Simulation summary

2D heterostructure ZrSeS/PtSeS
functional: r2SCAN+rVV10 with HSE06 band edges
barrier height for electrons going from PtSeS to ZrSeS: -0.268 eV

2D heterostructure PtS2/PtSe2
functional: r2SCAN+rVV10 with HSE06 band edges
barrier height for electrons going from PtSe2 to PtS2: -0.110 eV

2D heterostructure PtSTe/MoSSe
functional: r2SCAN+rVV10 with HSE06 band edges
barrier height for electrons going from MoSSe to PtSTe: -0.132 eV

2D heterostructure WTeS/MoxW1−xTe2 (x = 0.25)
functional: r2SCAN+rVV10 with HSE06 band edges
barrier height for electrons going from Mo0.25W0.75Te2 to WTeS: -0.692 eV

2D heterostructure MoSeS/WTe2
functional: r2SCAN+rVV10 with HSE06 band edges
barrier height for electrons going from WTe2 to MoSeS: -0.698 eV

2D heterostructure MoxW1−xSe2 (x = 0.75)/PtSeTe
functional: r2SCAN+rVV10 with HSE06 band edges
barrier height for electrons going from PtSeTe to Mo0.75W0.25Se2: 0.0249 eV

2D heterostructure Sb2Te3/GeH
functional: r2SCAN+rVV10 with HSE06 band edges
barrier height for electrons going from GeH to Sb2Te3: -1.29 eV

2D heterostructure In2Se3-tet/PtSe2
functional: r2SCAN+rVV10 with HSE06 band edges
barrier height for electrons going from PtSe2 to In2Se3-tet: 0.101 eV

2D heterostructure MoSSe/PtS2
functional: r2SCAN+rVV10 with HSE06 band edges
barrier height for electrons going from PtS2 to MoSSe: 0.561 eV

2D heterostructure WSSe/MoSSe
functional: r2SCAN+rVV10 with HSE06 band edges
barrier height for electrons going from MoSSe to WSSe: 0.321 eV

2D heterostructure ZrS2/MoSe2
functional: r2SCAN+rVV10 with HSE06 band edges
barrier height for electrons going from MoSe2 to ZrS2: -1.13 eV

2D heterostructure ZrS2/PtTeS
functional: r2SCAN+rVV10 with HSE06 band edges
barrier height for electrons going from PtTeS to ZrS2: 0.254 eV

2D heterostructure MgAl2S4/In2Se3-oct
functional: r2SCAN+rVV10 with HSE06 band edges
remark: unreliable, as it has next to no gap
barrier height for electrons going from In2Se3-oct to MgAl2S4: 2.06 eV

2D heterostructure ZrS2/PtSSe
functional: r2SCAN+rVV10 with HSE06 band edges
barrier height for electrons going from PtSSe to ZrS2: -1.03 eV

2D heterostructure InSe/In2Se3-tet
functional: r2SCAN+rVV10 with HSE06 band edges
barrier height for electrons going from In2Se3-tet to InSe: -0.0858 eV

PbFI on ZrSeS
functional: r2SCAN+rVV10 with HSE06 band edges
barrier height for electrons going from ZrSeS to PbFI: 0.666 eV